PBEsol predicts that the band of the O-H stretch of hydrogen-bonded OH bonded to Si (2 modes per cell) at the reacting site before the step B-O-H* + HfCl4 → B-O-HfCl3* + HCl (earlier: BCl3 binds at O-H and loses Cl as HCl, then H2O replaces the grafted group's Cl with OH, releasing HCl (twice)) on α-cristobalite SiO2(101) surface with 4.9 single silanol groups per nm² (A_cell = 1.6 nm²) (remark: such values missed their lab check in r2SCAN+rVV10) has an intensity-weighted band centre (harmonic) of 3360 cm^-1.